DFT results

- MgZn2BeTe4 in P-42m: HSEsol formation energy -0.64 eV atom⁻¹